compound & space group & case & functional & remark & result & observed \\
\hline
HgI2 & I41/amd & - & rVV10 & - & direction-averaged hole mass mh (harmonic mean) 0.408 m0 & HgI2 (phase not stated): hole mass 1.03 m_e (single crystal, in the basal plane, 1.2 K, cyclotron resonance) \\
WAlO4 (tungsten aluminum oxide) & Cmmm & (010) facet, 6.6 Å thick layer & r²SCAN & - & WF 5.29 eV & - \\
Pt-Cu compound Pt5Cu & Cmmm & (010) facet, 17.4 Å thick layer & r²SCAN & - & average DOS within approximately ±0.2 eV of the Fermi level 1.028 states/eV per atom & - \\
Pd-In compound Pd2In3 & P-3m1 & hafnium dopant on a palladium site (Hf_Pd), 1 of 12 replaced & HSE & - & average DOS within approximately ±0.4 eV of the Fermi level 0.269 states/eV per atom & - \\
Cd4Zn3Se2Te5 & R3m & neutral vacancy on the cadmium sublattice (V_Cd) (next to 4 Te), periodic cell with 42 atoms & r²SCAN & doubtful & net spin magnetic moment per cell 0.222 μ_B; largest on-site spin moment 0.045 μ_B & - \\
LiRuPb2O6 (lithium ruthenium lead oxide) & P21/c & nitrogen dopant on an oxygen site (N_O) (site 3 of 3), 1 of 24 replaced & PBEsol+DMFT & - & largest long-lived d-shell local moment in the paramagnetic state 1.384 μ_B; largest unscreened (instantaneous) d-shell local moment 2.045 μ_B & - \\
β-InSe & - & tungsten dopant on an indium site (W_In), 1 of 16 replaced & r2SCAN+D3(BJ) & - & unit cell dimension a 4.014 Å; length of lattice vector c 16.92 Å; ⟨dNN⟩ (dopant site, 4-fold coordination) 2.504 Å; volumetric strain based on volume per atom -1.006 % & - \\
Cd3HgSe4 & Pmc21 & (110) surface, 11.3 Å film & HSE & - & theoretical direct band gap 1.891 eV & - \\
Ti5Ru4Al & P4/mmm & neutral Ti-on-Al antisite, 40-atom cell, from the pure elements & SevenNet-l3i5 (machine-learned potential) & - & energy of formation 0.88 eV & - \\
Ta-W-Mo compound Ta3W4Mo2 & P-3m1 & - & r²SCAN & - & theoretical band-gap energy 0.00 eV & - \\
Ca-Zn compound CaZn & R-3m & nickel dopant on a zinc site (Ni_Zn), 1 of 14 replaced & GGA-PBEsol & - & average DOS within approximately ±0.4 eV of the Fermi level 0.755 states/eV per atom & - \\
SrCuSi2 (strontium copper silicide) & P21/m & - & r²SCAN & doubtful: this method may have relaxed the cell to another structure than the given one & volume 19.2 Å³/atom & - \\